Zr2CoNiSi2 [C2/m], -0.75% uniaxial strain along [100] by PET-OMat-S (machine-learned potential) → strain-induced change in total energy 0.691 meV/atom, uniaxial normal stress (compression negative) -1.894 GPa
Mo4W5 [I4/mmm, no. 139], under uniaxial strain of +1.5% in the [110] direction by PET-OMAD-S (machine-learned potential) → strain-induced change in total energy 2.973 meV/atom, uniaxial normal stress (compression negative) 4.113 GPa
ZnCu2GeTe4 [I-4, no. 82], under uniaxial strain of +1% in the [001] direction by PBEsol+D3(BJ)+U → strain-induced change in total energy 0.333 meV/atom, uniaxial normal stress (compression negative) 0.435 GPa
CoFeCr6B4 [Amm2, no. 38], (001)-plane biaxial strain: -1.6% by PET-OMat-S (machine-learned potential) → strain-induced change in total energy 7.315 meV/atom, half-trace of the in-plane stress tensor (compression negative) -8.296 GPa
BiAs7S12 [Pm, no. 6], (010)-plane biaxial strain: -1.6% by PET-OMAD-S+D3(BJ) (machine-learned potential) (remark: doubtful: it relaxed to a cell whose proportions differ from the given one's by over 8%) → strain-induced change in total energy 1.965 meV/atom, half-trace of the in-plane stress tensor (compression negative) -1.048 GPa
Ba3SSe2 [P-3m1, no. 164], (11-20)-plane biaxial strain: -1% by MACE-MPA-0 (machine-learned potential) → strain-induced change in total energy 1.843 meV/atom, half-trace of the in-plane stress tensor (compression negative) -0.830 GPa
Hf2GeSiO8 [P-4m2, no. 115], (001)-plane biaxial strain: +1% by PET-MAD-S 1.6+D3(BJ) (machine-learned potential) → strain-induced change in total energy 2.012 meV/atom, half-trace of the in-plane stress tensor (compression negative) 2.732 GPa
Yb2AgAuIn4 [Amm2], +3% uniaxial strain along [010] by MACE-MPA-0 (machine-learned potential) → strain-induced change in total energy 3.355 meV/atom, uniaxial normal stress (compression negative) 1.531 GPa
Ir5Au [Cmmm], +2% biaxial strain in the (100) plane, other dimensions held by CHGNet 0.3.0 (machine-learned potential) → strain-induced change in total energy 22.91 meV/atom, half-trace of the in-plane stress tensor (compression negative) 11.16 GPa
Cu5AgNi [R3m, no. 160], (0001)-plane biaxial strain: -1% by SevenNet-l3i5 (machine-learned potential) → strain-induced change in total energy 1.824 meV/atom, half-trace of the in-plane stress tensor (compression negative) -2.335 GPa
PdCoSrO6 [P-31m, no. 162], under uniaxial strain of -2% in the [0001] direction by DFT (r2SCAN) (remark: doubtful) → strain-induced change in total energy 1.532 meV/atom
Mo2MgCaN6 [P1, no. 1], (010)-plane biaxial strain: -2% by PET-OMAD-S (machine-learned potential) → strain-induced change in total energy 4.480 meV/atom, half-trace of the in-plane stress tensor (compression negative) -2.648 GPa
Mo3S4 [R-3, no. 148], under +3% shear between [11-20] and [0001] by MACE-MPA-0 (machine-learned potential) → strain-induced change in total energy 1.104 meV/atom, shear stress σs 0.628 GPa
Cu3YLa2O6 [C2/m, no. 12], (001)-plane biaxial strain: -1.5% by DFT (PBEsol) → strain-induced change in total energy 2.541 meV/atom, half-trace of the in-plane stress tensor (compression negative) -1.538 GPa
NbZr4CN4 [R3m, no. 160], (0001)-plane biaxial strain: +2.4% by PET-MAD-S 1.6 (machine-learned potential) → strain-induced change in total energy 17.00 meV/atom, half-trace of the in-plane stress tensor (compression negative) 9.482 GPa
UCo2Si2 [Fmmm], +1% biaxial strain in the (001) plane by DFT (r2SCAN) (remark: doubtful) → strain-induced change in total energy 2.689 meV/atom, half-trace of the in-plane stress tensor (compression negative) 2.781 GPa